Computed values

[DFT (LDA)] Mg3ZnO4(11-20) (space group P3m1), slab thickness = 4.8 Å: surface energy = 1.5 J/m²
[DFT-PBEsol] AlCu (space group P21/m), (010) surface, 6.8 Å film: surface energy = 1.5 J/m²
[DFT-r2SCAN] GeSi2 (space group P3m1), (11-20) surface, 3.9 Å film, hydrogen-capped: surface energy relative to the bulk and H2 molecules = 0.182 J/m²
[DFT-PBE] RuNiAl2 (space group Fm-3m), neutral missing ruthenium atom (v_Ru), supercell size: 32 atoms, reference: pure elements (remark: doubtful: it includes the strain energy of another functional's geometry): formation energy = 0.6 eV
[HSEsol] CsNa2BO3 (space group Pmmn): calculated band gap = 4.8 eV
[PBE+D3(BJ)] In2SeS (space group P-3m1), neutral indium self-interstitial (In_i), supercell size: 32 atoms, reference: pure elements (remark: doubtful): formation energy = 1.2 eV
[DFT-PBEsol] chalcopyrite CuAlTe2(110), slab thickness = 8.5 Å: mean distance to the nearest neighbour = 2.537 Å, distance between the film's outermost nuclei = 7.154 Å, shortest distance between two atoms = 2.487 Å
[HSE06@PBE] SOD-MgO(001), slab thickness = 9.4 Å: calculated smallest direct gap = 2.103 eV [observed: bulk MgO (magnesia, Fm-3m): band gap = 7.8 eV]
[DFT-PBE] Fe2Ni(110) (space group I4/mmm), slab thickness = 7.0 Å: mean distance to the nearest neighbour = 2.457 Å, distance between the film's outermost nuclei = 5.227 Å, shortest distance between two atoms = 2.443 Å
[HSEsol] high-temperature tetragonal NbPO5: calculated widest gap near the Fermi level = 4.736 eV, calculated gap between filled and empty levels = 4.736 eV
[DFT-PBEsol] MgZnSe2 (space group P3m1), (11-20) surface, 10.2 Å film: mean distance to the nearest neighbour = 2.445 Å, distance between the film's outermost nuclei = 8.676 Å, shortest distance between two atoms = 2.364 Å
[DFT-PBE] PdSeS(100) (space group Pca2_1), slab thickness = 5.8 Å (remark: doubtful: it includes the strain energy of another functional's geometry): surface energy = 0.3 J/m²
[DFT-PBEsol] CoNi2Al3(10-10) (space group P-3m1), slab thickness = 3.5 Å: density of states within about 0.2 eV of the Fermi level = 0.601 states/eV per atom
[DFT (LDA)] Si4GeSn3 (space group R3m): formation energy = 0.1 eV per atom
[DFT (LDA)] InGaN2 (space group P3m1), neutral N vacancy (site 5 of 6), 36-atom cell: mean outward shift of the defect site's first shell of neighbours = -0.079 Å, largest shift of a host atom = 0.168 Å
[DFT (LDA)] Sb3InGa2Se6Te3, nanosheet (remark: doubtful: it includes the strain energy of another functional's geometry): formation energy = -0.2 eV per atom
[DFT-PBE] beta-Si3N4, nitrogen-site oxygen (O_N) (site 1 of 2), 1 in every 16 substituted: lattice constant a = 7.711 Å, lattice constant c = 2.949 Å, mean distance from the doped site to its 3 nearest neighbours = 1.830 Å, change in volume per atom = 1.113 %
[PBE+D3(BJ)] Bi2InSbTe6 (space group Pm), nanosheet, 1L: formation energy = -0.1 eV per atom
[PBEsol+U] CaCrO4(110) (space group I4_1/amd), slab thickness = 10.4 Å (remark: doubtful: it includes the strain energy of another functional's geometry): surface energy = 0.5 J/m²
[DFT-PBEsol] GeSi3 (space group Pmn2_1): lattice constant a = 3.882 Å, lattice constant b = 7.759 Å, lattice constant c = 5.483 Å, density = 3.155 g/cm³, mean distance to the nearest neighbour = 2.361 Å, shortest distance between two atoms other than H = 2.350 Å
[PBE+D3(BJ)] As2Se2S (space group C2/m): formation energy = -0.1 eV per atom
[DFT-PBE] ferruccite (NaBF4) (space group Cmcm), (001) surface, 3.4 Å film (remark: doubtful: it includes the strain energy of another functional's geometry): surface energy = 0.1 J/m²
[vdW-DF-C09] WMoSe4 (space group C2/m): hole mass (harmonic mean over directions) = 0.946 m_e
[DFT-PBE] TaGe2 (space group P6222), (0001) surface, 9.0 Å film: density of states within about 0.2 eV of the Fermi level = 0.835 states/eV per atom